Simulation summary

Crystal	Space group	Functional	Remark	top zone-centre optical mode [cm-1]
SrYCuS3	Cmcm	r2SCAN	without LO-TO splitting	303
LuSi	Cmcm	HISS	without LO-TO splitting	378
NaCuHgSnS₄	I4̄	MACE-MPA-0 (machine-learned potential)	without LO-TO splitting	298
BeCuAlSe₃	Cm	r2SCAN	without LO-TO splitting	513